DFT results

* MgHgSe2 (I-42d), (110) surface, 4.2 Å film: DFT (PBEsol) ionization energy 5.84 eV
* (0 1 0)-oriented MgCdSSe surface (Pm, monoclinic), 14.6 Å film: DFT (PBEsol) ionization energy 6.10 eV
* (1 0 0)-oriented GaAs surface (P4_2/mnm, tetragonal), 10.4 Å film: DFT (PBEsol) ionization energy 5.03 eV [experiment: GaAs (F-43m): ionisation energy 5.66 eV (single crystal, (100) face, S-passivated surface, not clean, UPS)]
* SrFeO6I (P312), (11-20) surface, 5.2 Å film: HSE06 hybrid DFT (remark: not the ground state) ionization energy 7.25 eV
* (11-20)-oriented InAl3As3Sb surface (P3m1, trigonal), 4.2 Å film: HSE06 hybrid DFT ionization energy 5.91 eV
* (1 0 0)-oriented Sr2Cu2ZnO2Se2 surface (I4/mmm, tetragonal), 8.1 Å film: DFT (PBEsol) ionization energy 3.90 eV
* (11-20)-oriented GaB2P2Sb surface (P3m1, trigonal), 7.2 Å film: HSEsol ionization energy 5.31 eV
* (1 1 0)-oriented Fr2PdH6 surface (Fm-3m, cubic), 6.4 Å film: r2SCAN meta-GGA ionization energy 5.11 eV